Calculated properties

Within r²SCAN, CrVS3 (P21/m) is found to have a compression modulus of 71 GPa. Within r²SCAN, Mg2Rh4In2B (I4/mmm) is found to have a compression modulus of 142 GPa. Within r²SCAN, BaIn3Al (I4mm) is found to have a compression modulus of 44 GPa. Within r²SCAN, Y2NiRhB2N2 (P-4m2) is found to have a compression modulus of 199 GPa.